At the DFT-PBE level, Cr$_{4}$Ti$_{4}$CN$_{7}$ (Amm2) (remark: doubtful) shows a net magnetization of 0.58 μB/atom.

According to DFT-PBEsol, CoY$_{6}$Br$_{10}$ (P-1) (-3% uniaxial strain along [100]) (remark: doubtful: the cells may differ in a second way, such as a distortion that only some of them made, so their differences needn't come from the stated change) has a net magnetization of 0.06 μB/atom.